DFT results

Fe diffusing interstitially in bixbyite In2O3 (space group Ia-3, cubic) (q = +3, unpaired electrons: 5) was studied in r2SCAN meta-GGA, where its migration barrier (in all three dimensions) equals 1.07 eV. Fe on Ti's site in Ba4TiN4 (space group P-1) was studied in r2SCAN with HSE06 band edges (remark: further charges may be stable), where its zero phonon line (hole capture at charge +1) equals 0.93 eV, its relaxation energy (hole capture at charge +1) equals 0.50 eV, its mean phonon energy (hole capture at charge +1) equals 65 meV, its lower bound on the Huang Rhys factor (hole capture at charge +1) equals 7.7 and its classical barrier to nonradiative capture (hole capture at charge +1) equals 0.09 eV.